interstitial H near the a-HfO$_2$/a-Al$_2$O$_3$ interface (site in a-Al$_2$O$_3$ at 1.0 Å from interface no. 1, bound to 1 O in the +1 state and to 1 Al plus 1 Hf in the -1 state) was studied in HISS (remark: one site in one model; a metastable level in HSE06; the H stays a proton, with its electrons on the stack's own atoms; the same calculation in HSE06 missed its lab check), where its (+1/0) charge transition level above the a-HfO$_2$ VBM equals 5.61 eV and its (0/-1) charge transition level above the a-HfO$_2$ VBM equals 3.05 eV.

Within DFT-HSE06, missing O atom with 2 H atoms added, near the boundary of amorphous HfO$_2$ on amorphous SiO$_2$ (5.5 angstroms inside the HfO$_2$ (amorphous) from interface 1) (remark: one site in one model; a metastable level; this method missed its lab check) is found to have a (+2/+1) charge transition level above the a-HfO$_2$ VBM of 4.90 eV and a (+1/0) charge transition level above the a-HfO$_2$ VBM of 2.47 eV.